Computed values

r²SCAN predicts that CdTe (F-43m) with Cu on 6.25% of the Cd sites (9.0×10²⁰ cm⁻³) (periodic array of neutral dopants, at the undoped r2SCAN+rVV10 lattice, no spin-orbit coupling) (remark: not checked against measurements) has a spectral weight kept by the unfolded band (at the Fermi surface) of 66 %, a share of the band on Cu (at the Fermi surface) of 21 % and a share of the band on the replaced atom before doping (at the Fermi surface) of 1.0 %. HSE06 on r2SCAN+rVV10 geometries predicts that γ-InSe (R3m) with As on 6.25% of the Se sites (1.1×10²¹ cm⁻³) (bulk layered crystal, periodic array of neutral dopants, site beside 3 In (in its layer's lower half, along z), at the undoped r2SCAN+rVV10 lattice, site symmetry 3m, no spin-orbit coupling) (remark: not checked against measurements; another form is close in energy, and other methods may prefer it) has a spectral weight kept by the unfolded band (at the Fermi surface) of 58 %, a share of the band on As (at the Fermi surface) of 21 % and a share of the band on the replaced atom before doping (at the Fermi surface) of 4.4 %.